formula  symmetry  system  experiment  theory  lattice constant c [Å]  density [g/cm³]  mean distance to the nearest neighbour [Å]  shortest distance from Li to its first shell of neighbours [Å]  longest distance from Li to its first shell of neighbours [Å]  strain normal to the (11-20) plane [%]
ferroelectric NbLiO3  R3c  (11-20)-plane biaxial strain: -1%  unstrained NbLiO3 (hexagonal, R3c): a = 5.15, c = 13.86 Å (single crystal); unstrained NbLiO3 (trigonal 3m, R3c): density 4.64 g/cm³ (single crystal)  HSE06  13.71  4.729  1.899  2.035  2.254  0.627